Computed values

Formula, Case, Theory, Shortest bond from adsorbate Al to surface Cu [Å], Shortest bond from adsorbate Al to surface Al [Å], Shortest bond from adsorbate N to surface Al [Å], Al-C bond length within the adsorbate [Å], Longest C-C bond length within the adsorbate [Å], Longest Al-N bond length within the adsorbate [Å]
Al(iPr-amd)I adsorbed on Al/Cu-terminated θ-CuAl2(101), "iPr-amd: N,N'-diisopropylacetamidinate", rev-vdW-DF2, 2.34, 2.93, 2.11, 2.44, 1.53, 2.06